Compound  Symmetry  Case  Method  Result
MgNiGa  I4mm  on the lattice of MgPdGa  r2SCAN meta-GGA  mean density of states in a window of roughly ±0.2 eV centred on E_F 0.418 states/eV per atom; Fermi-surface average of v_F 6.134 10⁵ m/s; Voigt–Reuss–Hill shear modulus 31.52 GPa; Hill-averaged Young's modulus 78.92 GPa; c11 81.52 GPa; c12 58.58 GPa
cubic TiNi4Au intermetallic  No. 216  pressurized to 10 GPa  r2SCAN+rVV10  mean density of states in a window of roughly ±0.2 eV centred on E_F 0.584 states/eV per atom
tetragonal MgNbCo4Ga2 intermetallic  No. 123  -  LAK  mean density of states in a window of roughly ±0.2 eV centred on E_F 0.547 states/eV per atom; electron spin polarization in an energy window around E_F 19.60 %; maximum local spin moment 0.730 μB
orthorhombic ZrCoNiZn intermetallic  No. 22  biaxial ε_∥ = +3%, (110) plane  HSE06 hybrid DFT  mean density of states in a window of roughly ±0.2 eV centred on E_F 0.313 states/eV per atom; Fermi-surface average of v_F 5.908 10⁵ m/s